First-principles data

Formula & Space group & Case & Theory & Remark & A$_{iso}$(¹⁷⁷Hf) [MHz] & ¹⁷⁷Hf anisotropic hyperfine parameter b (A∥ = a + 2b) [MHz] \\
\hline
HfO2 & Pca21 & N on O's site next to Ti on Hf's site, charge 0, spin 1/2, on the O site with 3 Hf at a mean 2.10 Å, about C1 symmetry, nucleus: Hf with 6 O at 2.03 to 2.24 Å and 1 N at 2.26 Å, 2.26 Å from the atom with the most spin & r2SCAN on HSE06 geometries & hardly checked against measurements for such a metal; this charge is never the stable one; the electron may be partly the host's own; the isotropic part lacks core polarization & -18.0 & -0.37 \\